Calculated properties

We ran GGA-PBE on W9Ga2Si16 (P1) (near configuration) and found that its shortest distance between the two Ga atoms is 2.561 Å.